First-principles data

Rb2TcCl6 (I4/mmm) by r²SCAN+rVV10 => formation energy -1.8 eV/atom